Computed values

formula; symmetry; method; remark; mixing enthalpy with respect to P4/nmm ZrTiSi and P4/nmm ZrTiGe [meV atom⁻¹]
ordered ZrTiSi₀.₂₅Ge₀.₇₅; I4mm; MS1; doubtful: it includes the strain energy of another functional's geometry; 0.241